PBEsol gives CaCdO2 (space group R-3m) a formation energy of -2.08 eV/atom.
LDA gives Mo2GeSi3 (space group #99) a formation energy of -0.48 eV/atom.
r2SCAN gives ZnTlInSnP4 (space group I-4) a formation energy of -0.18 eV/atom.
TM predicts that the Ba-Pt-Cd compound BaPtCd3 (space group #107) has a formation energy of -0.31 eV/atom.
PBEsol gives Ca2Cu2PAs (space group #187) a formation energy of -0.86 eV/atom.
OFR2 predicts that the Nb-Co-Al compound Nb2Co3Al (space group #65) (remark: doubtful: it includes the strain energy of another functional's geometry) has a formation energy of -0.21 eV/atom.
PBEsol gives the Sc-Ag-Ga compound ScAgGa (space group #44) a formation energy of -0.50 eV/atom.
PET-OMAD-S (machine-learned potential) predicts that SrMgSi (space group Pnma) has a formation energy of -0.43 eV/atom.
SCAN+rVV10 gives CuH4WNS4 (space group #82) a formation energy of -0.52 eV/atom.
r2SCAN gives Pb2Mg2S3Se (space group Pmm2) a formation energy of -0.97 eV/atom.
MACE-MPA-0 (machine-learned potential) gives Ge5S2Se3 (space group I4/mmm) a formation energy of -0.21 eV/atom.
PBEsol predicts that the Ti-Pt-Sn compound Ti6PtSn (space group #200) has a formation energy of -0.51 eV/atom.
MS-PBEl gives In4PSb3 (space group #160) (remark: doubtful: it includes the strain energy of another functional's geometry) a formation energy of -0.10 eV/atom.
HSE06 predicts that Mn2Sn (space group I4/mmm) (remark: doubtful: it relaxed to a cell whose proportions differ from the given one's by over 8%) has a formation energy of 0.09 eV/atom.
vdW-DF3-opt1 predicts that Sr2C3 (space group Pnnm) has a formation energy of -0.13 eV/atom.
optB88-vdW predicts that Ag2GaBTeSe3 (space group #1) (remark: doubtful: it includes the strain energy of another functional's geometry) has a formation energy of -0.17 eV/atom.
HSE06 predicts that SrLaAuIn (space group F-43m) (remark: doubtful: it includes the strain energy of another functional's geometry) has a formation energy of -0.59 eV/atom.
PBEsol predicts that CaZnSiTe4 (space group #82) has a formation energy of -0.50 eV/atom.
rVV10 predicts that ZrMoSeTe3 (space group #156) has a formation energy of -0.54 eV/atom.
OFR2 predicts that the Ba-Ni compound Ba2Ni3 (space group #164) has a formation energy of -0.06 eV/atom.
rVV10 gives Hf2IClBr4 (space group #6) a formation energy of -1.55 eV/atom.
optB88-vdW gives NbSnS2Se2 (space group #164) (remark: doubtful: it includes the strain energy of another functional's geometry) a formation energy of -0.62 eV/atom.
MACE-MPA-0+D3(BJ) (machine-learned potential) predicts that La4Se3S3 (space group #26) has a formation energy of -2.23 eV/atom.
HSE06 gives the Zr-Fe-Rh compound Zr2FeRh (space group #123) (remark: doubtful) a formation energy of -0.51 eV/atom.